Computed values

Crystal; Symmetry; System; Method; Remark; Surface energy [J/m2]
ThCr2Si2-type BaRh₂As₂(101); -; 11.5 Å thick; DFT (r2SCAN); -; 0.83
ordered Hf₀.₅Ti₀.₅Si₂(110); F222; 8.5 Å thick; AM05; doubtful: it includes the strain energy of another functional's geometry; 2.49
orthorhombic Ti₃Sn(001); -; 9.4 Å thick; rVV10; doubtful: it includes the strain energy of another functional's geometry; 1.74
rock-salt LuBi; Fm-3m; (001) surface, 9.3 Å film; revPBE; doubtful: it includes the strain energy of another functional's geometry; 0.46
Cd₂HgSeTe₂(11-20); P3m1; 6.7 Å thick; DFT (PBEsol); -; 0.26
In₃P₂As(11-20); P3m1; 8.3 Å thick; DFT (r2SCAN); -; 0.64
ThRhGa; P-62m; (10-10) surface, 18.4 Å film; DFT (r2SCAN); -; 1.52
CoPtSi₄(101); P4/mmm; 9.6 Å thick; DFT (PBEsol); -; 1.22
CoCu2; I4/mmm; (001) surface, 16.8 Å film; SevenNet-l3i5 (machine-learned potential); -; 1.30
PtNiAl₂(100); Pmn2₁; 6.2 Å thick; SevenNet-0 (machine-learned potential); -; 1.38
rock-salt magnesium sulfide(001); Fm-3m; 10.4 Å thick; DFT (PBEsol); -; 0.49
Al₅GaAs₆(10-10); P31m; 6.1 Å thick; DFT (PBEsol); doubtful: it includes the strain energy of another functional's geometry; 0.79
HfTi₂N₃(10-10); P-3m1; 10.6 Å thick; DFT (PBEsol); -; 2.86
CdZnSSe(11-20); R3m; 8.0 Å thick; DFT (PBE); doubtful: it includes the strain energy of another functional's geometry; 0.25
Cd₂Zn₃Se₄Te(100); Imm2; 8.5 Å thick; DFT-LDA; doubtful: it includes the strain energy of another functional's geometry; 0.41
SnPb₂Mg₃Se₆(010); C2/m; 12.4 Å thick; MACE-MPA-0 (machine-learned potential); -; 0.29